Computed values

layered hexagonal phase of GaN with a scandium cation fraction of 25%, constrained to stay flat (zero stress, one Ga₃₆Sc₁₂N₄₈ special quasirandom structure (SQS)) was studied in DFT (LDA) (remark: not checked against measurements), where its energy above the wurtzite phase equals 252.1 meV per formula unit.

Within HSE06 (relaxed in HSE06), Cl on O's site in amorphous Ga-Zn oxide (Ga:Zn = 1:5) (at an O site originally bonded to Ga at 1.80 Å, Ga at 1.82 Å, Zn at 1.96 Å, Fermi level at the conduction band minimum, against ½Cl2 and ½O2) (remark: a learned potential made the glass; not checked against measurements; one site in one model; the ion has left its site, so it's more like an interstitial near a neutral vacancy; includes a lasting rearrangement of the glass) is found to have an E_form, charge state -1 of 2.69 eV.

NO adsorbed on Ru/Si-terminated CsCl-type RuSi(110) was studied in detailed balance with unit sticking on r2SCAN+rVV10//rev-vdW-DF2 (remark: the same calculation in rev-vdW-DF2 missed its lab check on binding energies), where its log10 of the desorption rate constant in s⁻¹ at 200 °C equals -3.5, its log10 of the desorption rate constant in s⁻¹ at 300 °C equals -0.1 and its log10 of the desorption rate constant in s⁻¹ at 400 °C equals 2.3.

pseudomorphic V on W(110) was studied in r2SCAN+rVV10, where its biaxial misfit strain relative to the film's own bcc (110) plane (tensile positive) equals 6.3 %.

Within RPBE//r2SCAN+rVV10, the etch step (*Si)GeHF2 + HCl(g) → *SiH + GeHClF2(g) (HCl breaking the last Ge-Si back bond) on Si(111), with one H on each top Si atom (1.15 nm² cell) (remark: r2SCAN+rVV10 missed its lab check on barriers) is found to have an activation barrier relative to the adsorbed reactants of 1.96 eV, a barrier height relative to the separated reactants of 1.93 eV and an energy barrier for the back reaction from the adsorbed product complex of 2.15 eV.

The reaction O-Hf(NEt2)3* + H2S → O-Hf(NEt2)2(SH)* + HNEt2 (co-reactant's ligand exchange; following O-H* + Hf(NEt2)4 → O-Hf(NEt2)3* + HNEt2; the grafted Hf is bonded to one O and one OH of the surface) on low-cristobalite SiO₂(101) with 4.9 single silanol groups per square nanometre (surface cell area 1.63 nm²) was studied in transition-state theory on ωB97M-V//r2SCAN+rVV10 (remark: r2SCAN+rVV10 missed its lab check on barriers; a higher saddle may lie on the way; a lower path may exist), where its log₁₀ of the first-order rate constant for reaction from the adsorbed state, in s⁻¹, at 300 °C equals 4.8 and its log₁₀ of the first-order rate constant for reaction from the adsorbed state, in s⁻¹, at 400 °C equals 6.0.

Within DFT (r2SCAN), monoclinic (P21/c) HfO2 with In on 18.8% of the cation sites and compensating vacancies on 4.69% of the O sites (stress-free, one quasi-random Hf26In6O61 cell) (remark: not checked against measurements) is found to have an energy relative to the polar orthorhombic Pca2_1 phase of -52.8 meV per formula unit.

Ni diffusion via vacancies in tetragonal Ta₄N₃ [I4/mmm] (alloy with ordered site occupancy, diffusing atom at a Ta lattice site, forming a pair with a missing Ta atom) was studied in optB86b-vdW on r2SCAN geometries (remark: not checked against measurements), where its binding energy of the solute–vacancy pair (positive values mean binding) equals 0.40 eV.

HF-mediated Sn–O bond scission in aqueous Sn(CH₃)(OH)₂-OSn(OH)₂CH₃ (a molecular model of a tin-oxo photoresist) (3 additional explicit waters, etchant concentration 1 mol/L, via initial coordination of the entering group to the metal) was studied in ωB97M-V/SMD//B3LYP-D4 (remark: this method missed its lab check; no saddle was found, so a constrained structure stands in for it; includes the metal's uptake of water; the metal may hold too few waters; forms with a further bridge, which can be much lower, were left out), where its relative electronic energy of TS4 (Sn–O bond breaking, separated reactants set to zero) equals -63.6 kJ/mol.

oxygen vacancy with 2 incorporated hydrogen atoms near the interface of amorphous Al₂O₃ on amorphous InGaZn₄O₇ (0.2 angstroms inside the Al₂O₃ (amorphous) from interface 1) was studied in DFT (r2SCAN) (remark: one site in one model; the passivant doesn't stay bonded at the defect; this method missed its lab check), where its O-H bond length, charge state +4 equals 0.987 Å, its oxygen–hydrogen harmonic stretching wavenumber, charge state +4 equals 3226 cm-1, its anharmonic O-H stretch vibration wavenumber, q = +4 equals 2898 cm-1, its harmonic O-D stretching-mode wavenumber in the +4 charge state equals 2349 cm-1 and its anharmonic O-deuterium stretching vibrational frequency in the +4 charge state equals 2176 cm-1.

gaseous SnMe(NH2)3⁻ (doublet, anion of: triamido(methyl)tin) was studied in ωB97X-D3(BJ) (remark: the ion is at best metastable), where its widest angle at tin between two Sn–N bonds equals 163 °.

the ionizing collision of an electron with a free AlHF₂ molecule producing AlHF + F⁺ + 2e was studied in ωB97M-V//ωB97X-D3(BJ) (remark: not checked against measurements), where its thermodynamic threshold (T = 0 K) equals 24.22 eV.

Within HSE06 on r2SCAN geometries, an O atom (neighbours Ga at 1.87 Å (which has 3 O), Ga at 1.91 Å (4 O), In at 2.21 Å (5 O); 1.79 Å from the defect) at an O vacancy holding one H (charge 0; as H on metal; the missing O was bonded to 3 In and 1 Ga; nearest metals Ga at 1.7 Å, In at 2.0 Å, In at 2.3 Å, In at 2.5 Å and Ga at 3.4 Å) in InGaZnO₄ in the amorphous phase (remark: a learned potential made the glass; this form is never the stable one in HSE06) is found to have a Ns↑ − Ns↓ in the atom's PAW sphere of 0.009 electrons and a p spin population ρp inside the atom's PAW sphere of 0.041 electrons.

Within rev-vdW-DF2//r2SCAN+rVV10, the reaction HI(g) → I(surface) + 1/2 H2(g) on Al(111) + 3.6 I/nm² (adsorbed on the bare surface) (surface unit cell of 0.83 nm²) (remark: r2SCAN+rVV10 missed its lab check) is found to have an average ΔE of reaction over the coverage range from zero to the present coverage of -1.39 eV.

Be at the Ga position in β-gallium oxide (Ga tetrahedral site, q = -1, defect density 1e20 cm⁻³, without phonon–carrier scattering) was studied in r2SCAN + T-matrix and Boltzmann transport (remark: this method missed its lab check on dopants that give free carriers; the defect's scattering is probably a little low; the change in the bonds probably reaches beyond the atoms calculated; the longest shear waves are probably too slow), where its average rate of phonon scattering by defects at 1 THz equals 0.10 ns⁻¹.

Ge at the C position in orthorhombic silicon carbodiimide nitride [Aea2] (μ_Ge − μ_Ge(elemental) = -0.37 eV, μ_C − μ_C(elemental) = 0 eV) was studied in r2SCAN with HSE06 band edges + a polaron self-interaction correction (remark: the host itself is unstable; the chemical potentials are unsure; not converged with the cell's size; not checked against measurements), where its formation energy at the VBM for charge state +1 equals 2.84 eV.

Within DFT (LDA), the rock-salt phase of Al₀.₆₇Sc₀.₃₃N containing 8.33 at.% Mg (cation basis) and 8.33 at.% O (anion basis) (zero stress, one Al₂₈Sc₁₆Mg₄N₄₄O₄ special quasirandom structure (SQS)) (remark: not checked against measurements) is found to have a unit-cell parameter a of 4.192 Å.

The band of the bend of OH bonded to three In (the lower in wavenumber of 2 such; 3 modes per cell) at the reacting site before the step O-H* + HfCl4 → O-HfCl3* + HCl on In₂O₃(111) (bixbyite, hydroxylated, 3.4 bridging OH/nm²) (1.8 nm² supercell) was studied in rev-vdW-DF2 (remark: not checked against measurements), where its IR intensity per cell with the field normal to the surface equals 5.2 km/mol.

the gas-phase reaction FeCpH(CO)2 → FeCp(CO)2 + H was studied in a collision-limit estimate on ωB97M(2)//PBE0-D3(BJ) (remark: not checked against measurements; far from the other functionals), where its upper bound on log10(k∞/s⁻¹) at 200 °C equals -18.3, its upper bound on log10(k∞/s⁻¹) at 300 °C equals -12.1 and its upper bound on log10(k∞/s⁻¹) at 400 °C equals -7.8.

B3-type Al₀.₈₃Sc₀.₁₇N with La at 4.17% cation-site occupancy (zero stress, one Al₃₈Sc₈La₂N₄₈ special quasirandom structure (SQS)) was studied in r2SCAN+rVV10, where its ECN of Al equals 4.0, its average first-shell bond length of Al equals 1.908 Å, its ECN of Sc equals 4.0, its average first-shell bond length of Sc equals 2.068 Å, its ECN of La equals 4.0 and its average first-shell bond length of La equals 2.299 Å.

The reaction SiH4(g) → SiH3* + H* (dissociative adsorption) at the two atoms of one dimer (bare Si and bare Si) on clean Si(001)-(2×1) with one Ga substituted at the closest like top-layer site that is not bonded to the reaction site (surface cell area 2.36 nm²) was studied in transition-state theory on r2SCAN+rVV10 (remark: this method missed its lab check on barriers), where its log₁₀ of the first-order rate constant for reaction from the adsorbed state, in s⁻¹, at 800 °C equals 10.6 and its log₁₀ of the first-order rate constant for reaction from the adsorbed state, in s⁻¹, at 1000 °C equals 10.9.

the gas-phase reaction AlH2(CH3) → Al(CH3) + H2 was studied in ωB97M-V//PBE0-D3(BJ) (remark: this method missed its lab check on main-group barriers), where its activation enthalpy ΔH‡ at 298 K, one step equals 285.6 kJ/mol.

Within LAK on r2SCAN geometries, ZnO:F (P6_3mc, N_F = 8.8×10²⁰ cm⁻³, substitutional on 2.08% of the O sublattice) (periodic neutral impurities, r2SCAN lattice of the undoped host, spin-orbit coupling neglected) (remark: not checked against measurements) is found to have a VBM energy of the doped crystal relative to the pristine VBM, after alignment at the host cores of -0.019 eV, a band-unfolding weight of the VBM state of 94 %, a VBM weight on F of 0.1 %, a CBM shift upon doping, with host-core alignment of -0.059 eV, a spectral weight retained by the conduction band edge of 99 % and a F contribution to the conduction band minimum of 0.5 %.

Within PBEsol (partly with r2SCAN force constants) + T-matrix and Boltzmann transport, Ni at the B position in cubic boron arsenide (q = -1, 2S = 2, no scattering by free electrons or holes) (remark: the same calculation in r2SCAN missed its lab check on dopants that give free carriers; leaves out scattering by the defect's spin or reorientation; rough, as it's largely extrapolated to long waves; from a small supercell, whose images affect the defect strongly; sensitive to a small gap between the defect's levels) is found to have a lattice thermal conductivity at room temperature for a defect concentration of 1 × 10²¹ cm⁻³ of 17.9 W m⁻¹ K⁻¹.

Within r2SCAN+rVV10, an unsupported 8-cation-layer (101) slab cleaved from ferroelectric o-Hf₀.₅Zr₀.₅O₂ (Pca21) (polar axis c, Hf and Zr in alternate planes, with 1 × (O replaced by N on the positive face and O replaced by F on the negative face) per 37 Å² cell) (remark: not checked against measurements) is found to have a specific surface energy (mean of both faces, relative to the crystal and free HF and NH3 and H2O at 0 K) of 2.16 J/m^2, an energy relative to the bulk monoclinic (P21/c) phase and free HF and NH3 and H2O at 0 K of 658.3 meV per cation, a total energy of the corresponding bulk phase relative to the bulk m-phase (P21/c) of 38.7 meV per cation, an energy change from the bare film (per pair of charges put on the faces, taking up HF and NH3 and giving off H2O, negative if favorable) of -0.226 eV, a difference in vacuum energy level, positively poled face minus negatively poled face of -0.63 eV and an ionization energy shift with respect to the bare film (referenced to the bulk band edge, average of both faces) of 0.46 eV.

Within r2SCAN+rVV10, P42/nmc tetragonal Hf₀.₅Zr₀.₅O₂ containing 12.5% cerium on the metal sites (Hf₁₄Zr₁₄Ce₄O₆₄ SQS supercell, one configuration, matched to the polar phase's (111) plane at +2% biaxial strain, own lowest-energy orientation) (remark: the tetragonal cell is distorted, and is tetragonal only on average) is found to have a Born effective charge Z* of Ce (average) of 5.44 e, a Born effective charge Z* of Hf (average) of 5.29 e, a Born effective charge Z* of Zr (average) of 5.42 e and a Born effective charge Z* of O (average) of -2.68 e.

an isolated pair of neutral Sr and Os atoms (lowest electronic state found, head-on collision, by centre-of-mass energy) was studied in scalar-relativistic Hartree-Fock (remark: not checked against measurements; lacks spin-orbit coupling, which matters here), where its distance of closest approach at 3 eV equals 2.126 Å, its distance of closest approach at 10 eV equals 1.732 Å, its distance of closest approach at 30 eV equals 1.460 Å and its distance of closest approach at 100 eV equals 1.184 Å.

Within DD-r2SCAN, N at the P position in zinc-blende gallium phosphide (lowest-energy configuration for each charge state) (remark: not checked against measurements) is found to have a defect relaxation volume for q = 0 of -21.9 Å3, a formation energy sensitivity to equibiaxial tensile strain in the (001) plane for the defect with charge 0, ∂E_form/∂ε of 142 meV/% and a formation energy change per unit tensile strain under [110] uniaxial stress, defect charge 0 of 70 meV/%.

O at the N position in β-silicon nitride [P6₃/m] (+1 charged defects on the threefold-axis N site (2c), 1×10^20 per cm³, phonon scattering by free carriers not included, mean over crystal directions) was studied in HSE06 (partly with r2SCAN force constants) + T-matrix and Boltzmann transport (remark: the same calculation in r2SCAN missed its lab check on dopants that give free carriers; the defect's scattering is probably a little low; this method makes the pure crystal's conductivity far too high), where its lattice thermal conductivity (T = 300 K, boundary mean free path Λb = 20 nm) equals 23.8 W m⁻¹ K⁻¹, its lattice thermal conductivity (T = 300 K, boundary mean free path Λb = 100 nm) equals 60.7 W m⁻¹ K⁻¹ and its lattice thermal conductivity (T = 300 K, boundary mean free path Λb = 1000 nm) equals 129 W m⁻¹ K⁻¹.

Within ωB97M-V//ωB97X-D3(BJ), the gas-phase dissociation Mg(O2CH)⁺ → Mg + O2CH⁺ (rearranged) (remark: not checked against measurements) is found to have a 0 K dissociation energy of 4.11 eV.

Within scalar-relativistic Hartree-Fock, a neutral Na atom interacting with a neutral Ru atom in vacuum (lowest state found, referenced to the free atoms) (remark: not checked against measurements) is found to have a V(r = 1.8 Å) of 4.060 eV, a V(r = 2 Å) of 2.072 eV, a V(r = 2.2 Å) of 1.045 eV and a V(r = 2.4 Å) of 0.429 eV.

Within rev-vdW-DF2, NH₃ on N/Ru(0001) at an N precoverage of 5.9 atoms/nm² (1.02 nm² surface supercell) is found to have a smallest bond length between N of the adsorbate and Ru of the surface of 2.19 Å and a N-H bond length of the adsorbed species of 1.03 Å.